Calculated properties

DD-PBE0 on HSE06 geometries gives a defect pair of a Hf dopant on an Al site and an Al-site vacancy in theta-Al2O3 (C2/m, #12) (charge +1, spin 3/2, on the Al site with 4 O at a mean 1.77 Å and the Al site with 4 O at a mean 1.77 Å, about Cs symmetry, nucleus: Al with 6 O at 1.81 to 2.01 Å, 3.51 Å from the atom with the most spin) (remark: the ground state is unsure; the isotropic part lacks core polarization) a ²⁷Al Fermi contact coupling A_iso of -7.65 MHz and a b(²⁷Al) = (A_∥ − A_iso)/2 of 0.51 MHz.
r²SCAN gives a Ga atom (bonded to 4 O; 3.55 Å from the defect) at an O vacancy (charge +2; the missing O was bonded to 3 Ga; nearest metals Ga at 2.2 Å, Ga at 2.6 Å, Ga at 2.9 Å, Ga at 3.1 Å and Ga at 3.1 Å) in amorphous indium-gallium oxide (1:5 In:Ga) (remark: not checked against measurements; a learned potential made the glass; without the cell's charged background, about 0.2 eV higher per unit of positive charge; with the core hole its sign may differ) a Ga 1s XPS binding energy shift (initial-state approximation) referenced to the mean of all Ga sites in the defect-free film of 0.01 eV and a change in the atom's initial-state Ga 1s binding energy on introducing the defect of 0.04 eV.
RPBE on r2SCAN geometries predicts that Ag diffusion by exchange with a vacancy in cubic PtAl2 (Fm-3m, #225) (on Al's site, paired with a vacancy of Al, rich limits set by the pure elements or spontaneous vacancies, ignoring other compounds) (remark: the same calculation in r2SCAN missed its lab check; diffusion in real samples may be far faster) has a diffusion activation energy at the equilibrium vacancy concentration under Pt-rich conditions of 1.64 eV and a diffusion activation energy at the equilibrium vacancy concentration under Al-rich conditions of 2.96 eV.
r2SCAN+rVV10//rev-vdW-DF2 predicts that the reaction ZrCp2Cl* + Al(CH3)3Cl* → Zr(CH3)Cp2Cl* + Al(CH3)2Cl* on Al-terminated D023-ZrAl3(110) (remark: this method puts whole depositions too far uphill) has a ΔE of reaction with adsorbates at infinite separation of -0.20 eV.
RPBE//r2SCAN+rVV10 gives the etch step *RuCl2 + *Cl → RuCl3(g) (the Ru is an adatom, and takes Cl from the terrace) on Ru(10-10) with 1.1×10¹⁴ Cl/cm² on its terrace (0.92 nm² cell) (remark: not checked against measurements; its electronic state is in doubt; r2SCAN+rVV10's magnetism here may be an artefact) a ΔE to the adsorbed final state, prior to desorption of 0.45 eV.
HSE gives an interstitial N atom in a stack of amorphous Al2O3 between two Mo(110) electrodes, with 6.2 excess O atoms per nm² (6.8 Å from the electrode's outer plane at interface 1, in the amorphous Al2O3, 8.9×10¹³ per cm²) (remark: one site in one model; another charge is nearly as low) a charge state q(E_F = E_F,electrode) of -3 e, a Bader electrons gained by the electrode from the defect of -1.33, a length of the shortest bond formed by the N atom, with Al of 1.780 angstrom and a nitrogen Bader charge of -2.38 e.
PBEsol on HSE06 geometries predicts that a defect pair of a Si dopant on a Ga site and a Ga-site vacancy in zinc blende GaP (F-43m, #216) (charge -1, spin 1/2, about C1 symmetry, nucleus: P with 4 Ga at 2.36 to 2.38 Å, 3.84 Å from the atom with the most spin, the higher in isotropic coupling's size of 2 such) (remark: the isotropic part lacks core polarization; in a test radical the isotropic part was over 25% off the all-electron value) has a ³¹P isotropic hyperfine interaction a_iso of 32.3 MHz and an anisotropic part of the ³¹P hyperfine tensor, (A∥ − a_iso)/2 of 14.4 MHz.
ωB97X-D3(BJ) gives the protonolysis reaction Zr(NH2)F3(g) + NH3(g) → Zr(NH2)2F2(g) + HF(g) an interatomic distance R(Zr-N) of the newly created bond in the first product of 2.03 angstrom, a Mayer bond order (MBO) of the newly formed Zr–N bond in the first product of 1.00, a Zr Hirshfeld charge (first product) of 0.90 e, a r(H–F) for the bond formed in the second product of 0.93 angstrom and a Mayer bond order of the new H-F bond in the second product of 0.97.
PBEsol on r2SCAN+rVV10 geometries predicts that a free-standing (111) film of 6 cation layers cut from monoclinic (P21/c) ZrO2 (bare, doped with 2 Al for Zr and 1 O vacancy per 49 Å² cell, dopants in the outermost cation layer) (remark: the same calculation in r2SCAN+rVV10 missed its lab check) has a segregation energy E_seg relative to the slab centre (negative = favourable) of -0.760 eV per Al.
r²SCAN predicts that a vanadium dopant on an Al site in cubic ordered Ga0.875Al0.125As (F-43m, #216) (an ordered alloy) has an unpaired electron count at charge 0 of 2, an unpaired electron count at charge -1 of 3, a V site-projected magnetic moment inside the PAW augmentation sphere, defect charge 0 of 1.94 μ_B and a V site-projected magnetic moment inside the PAW augmentation sphere, defect charge -1 of 2.33 μ_B.
r²SCAN gives a defect pair of a B dopant on a Si site and an O dopant on a N site in beta-Si3N4 (P63/m, #176) (on the N site with 3 Si neighbours at a mean 1.74 Å, net spin 1 μB at charge -1 and 0 μB at charge -2, in a metastable form at charge -2) (remark: one charge is never the lowest (negative U); the pair isn't bound at some charges; this method missed its lab check) a trap level E_t − E_v (-2/-1) of 4.67 eV and a trap depth E_c − E_t (-2/-1) of 0.32 eV.
r2SCAN+rVV10 gives the etch step O3(g) → O (on 1 Se) + O2 (near the surface, with no covalent bond to it) (O3 breaking its O-O bond) on monolayer WSe2 sheet (1.51 nm² cell) (remark: not checked against measurements; a spin crossing wasn't calculated; its electronic state is in doubt) an E_b,rev of 1.84 eV.
r2SCAN+rVV10 gives one NH3 molecule in TiSi2O6 (amorphous) (at one cell's bottleneck, in a ring of 1 Ti, 7 Si and 8 O atoms, centred 1.71 Å from the nearest atom of the undisturbed glass, closest contact H to O 1.98 Å, at the transition state) (remark: a learned potential made the glass; a lower path may be missing) a total Bader charge of the molecule of 0.03 e, an internuclear distance of the longest bond in the molecule of 1.020 angstrom, a maximum host-atom displacement of 1.14 angstrom and a ΔE_strain of the amorphous host of 0.64 eV.
harmonic transition-state theory on optB88-vdW//rev-vdW-DF2 gives the reaction Ir(hfac)(CO)2* → Ir(hfac)(CO)* + CO* on Ir(211) precovered with 7.7 CO per nm² (1.82 nm² cell, hfac: hexafluoroacetylacetonate) (remark: the same calculation in rev-vdW-DF2 missed its lab check on clean surfaces' barriers; it may split as it lands; may be too fast, as any rise to the separated fragments isn't counted) a log10(k_f/s⁻¹) at 200 °C of 10.7, a log10(k_f/s⁻¹) at 300 °C of 11.1 and a log10(k_f/s⁻¹) at 400 °C of 11.4.
HISS gives Ni on Ti's site in rutile TiO2 (P42/mnm) (net spin 2 μB at charge +2 and 1 μB at charge +1) (remark: the same atoms are lower as another defect; the spin is unsure; one charge is never the lowest (negative U); depends on the cell's size; the host also self-traps holes; such values missed their lab check) an E_abs for hole photoemission to the valence band from q = +2 (vertical) of 2.11 eV.
GGA-PBEsol predicts that perovskite SrTiO3 with 4 Ba for Sr in 8 formula units (one quasi-random cell, (111) film clamped to the lattice of SrRuO3, space group Cc, pseudocubic axes a ≤ b ≤ c) (remark: not checked against measurements; for one orientation of the dopants; the cell is polar, so this may be a frozen ferroelectric's response; omits the quantum motion that keeps real SrTiO3 non-polar; includes local shifts around the defects) has a P_ionic from formal oxidation states of 16.5 μC/cm².